With VASP (mBJ), we obtain for a 8-µm-thick zinc-blende GaN drift layer with a doping concentration of 2×10¹⁵ cm⁻³ an electrical breakdown voltage of 1350 V and an electron drift speed at breakdown of 1.04 10⁷ cm/s.
With VASP (PBE), we obtain for 2H-BN (thickness 30 µm, doping 2e15 cm⁻³) an electrical breakdown voltage of 11200 V, an electric field F at αe = 10⁴ cm⁻¹ of 8.79 MV/cm and a hole ionisation threshold energy of 7.24 eV.